First-principles data

B2 NiAl (Pm-3m), (221) surface, no spin; r2SCAN meta-GGA; surface energy σ: 2.1 J/m^2